Simulation summary

PBEsol run on PtSe2, sheet finished: ionization potential = 5.73 eV
PBE+D3(BJ) run on (11-20) ordered In0.5Ga0.5N surface (P3m1), slab thickness = 8.4 Å finished: ionization potential = 5.39 eV
PBE+D4 run on KAlF4, (100) film, about 7 Å thick (on the ordered crystal's own axes), with Cl for the outermost F finished: ionization potential = 7.79 eV
optB88-vdW run on (010) ScYLa2O6 surface (Cm), slab thickness = 5.6 Å finished: ionization potential = 3.88 eV
PBEsol run on SnSSe, neutral Se-on-Sn antisite in a sheet, under +2.4% of biaxial strain in its plane, 36-atom cell (remark: doubtful) finished: ionization potential = 6.24 eV
PBE run on wurtzite ZnSe (P63mc), (10-10) surface, 3.5 Å film finished: ionization potential = 5.76 eV [experimental value: ZnSe (F-43m): ionisation energy = 6.7 eV (approximate)]
LDA run on tetragonal SiS2 (I-42d), (110) surface, 5.7 Å film finished: ionization potential = 6.77 eV
SCAN run on ordered Hf0.5Zr0.25Ti0.25NBr (Fmm2), two-dimensional structure, thickness of 2 layers (remark: doubtful) finished: ionization potential = 6.66 eV
PBEsol run on YNbO4 (P21), (001) surface, 15.8 Å film finished: ionization potential = 3.57 eV
revTPSS run on AuBr (P42/ncm), two-dimensional structure, thickness of 2 layers finished: ionization potential = 5.29 eV
PBE+D3(BJ) run on SiO2, (0001) film, about 7 Å thick finished: ionization potential = 8.51 eV
HSE06@PBE run on (110) ordered RbBr0.5I0.5 surface (P4/mmm), slab thickness = 17.7 Å finished: ionization potential = 6.43 eV
BLYP run on (10-10) wurtzite AlP surface (P63mc), slab thickness = 10.0 Å finished: ionization potential = 5.47 eV
PBEsol run on (11-20) ordered In0.8Ga0.2P0.6Sb0.4 surface (R3m), slab thickness = 8.5 Å finished: ionization potential = 4.88 eV
LDA run on SnZrS4 (P2/m), two-dimensional structure, thickness of 2 layers finished: ionization potential = 6.73 eV
PBE+D3(BJ) run on GeO2, slab cut parallel to the (001) plane, around 11 Å in thickness finished: ionization potential = 8.12 eV